β-Si3N4(0001) functionalized with 6.0 NH2 and 6.0 NH per square nanometer, reaction N-SiH(NMe2)2* + NH2 → N-SiH(NMe2)(NMeCH2)* + NH3 (hydrogen abstraction by a radical; following N-H* + SiH(NMe2)3 → N-SiH(NMe2)2* + HNMe2; the grafted Si is bonded to one NH of the surface), slab area 1.50 nm² per cell by r2SCAN+rVV10 (remark: not checked against measurements) => E_rxn (non-interacting reactants to non-interacting products) -0.75 eV, reaction energy ΔEr before product desorption, referenced to the separated reactants -0.94 eV, energy cost of releasing the product molecule from the surface into the gas phase 0.20 eV
transport of a substitutional Mn atom with an accompanying vacancy on the Rh sublattice along the Σ3 (111)[1-10] symmetric tilt grain boundary of CsCl-prototype RhAl by DFT-PBEsol (remark: not checked against measurements; a path might leave an antisite behind) => Em along [1-10] 2.16 eV, Em along [11-2] 2.16 eV, minimum migration barrier over directions, relative to the bulk value -1.42 eV, migration barrier in the easiest direction minus the bulk's, plus the segregation energy -1.42 eV